Task: estimate the PET-OMat-S (machine-learned potential) result for a neutral Te-on-Ti antisite defect in triclinic TiCuTlTe3 [No. 2] (vs. pure elements, 36 atoms/cell).
Answer: formation energy 2.73 eV

Q: What does HSE06 give for a neutral C-on-N antisite defect (next to 6 Ti) in rhombohedral Cr2Ti2CN3 [No. 166] (vs. pure elements, 32 atoms/cell) (remark: doubtful: it includes the strain energy of another functional's geometry)?
A: The formation energy is 1.39 eV.

Q: What does HSE06 give for a neutral vacant Nb site (site 1 of 2) in tetragonal Sn2MoNb5 [No. 115] (vs. pure elements, 32 atoms/cell) (remark: doubtful: it includes the strain energy of another functional's geometry)?
A: The formation energy is 3.15 eV.

Task: estimate the PBEsol result for a neutral Ti-on-Sn antisite defect in tetragonal SnAu2Ti [No. 123] (vs. pure elements, 32 atoms/cell).
Answer: formation energy -0.11 eV

Q: What does HSE06 give for a neutral Cu-on-Hf antisite defect in hexagonal Al3CuCoRhHf3 [No. 174] (vs. pure elements, 27 atoms/cell) (remark: doubtful: it includes the strain energy of another functional's geometry)?
A: The formation energy is 2.31 eV.

Task: estimate the AM05 result for a neutral vacant Sc site in tetragonal AlGa2ScN4 [No. 115] (vs. pure elements, 32 atoms/cell) (remark: doubtful: it includes the strain energy of another functional's geometry).
Answer: formation energy 8.92 eV

Task: estimate the MACE-MPA-0 (machine-learned potential) result for a neutral N-on-P antisite defect in rhombohedral Al2Ga2N3P [No. 160] (vs. pure elements, 32 atoms/cell).
Answer: formation energy -0.68 eV

Q: What does r2SCAN give for a neutral vacant Cu site in cubic CuPdSc2 [No. 225] (vs. pure elements, 32 atoms/cell)?
A: The formation energy is 0.97 eV.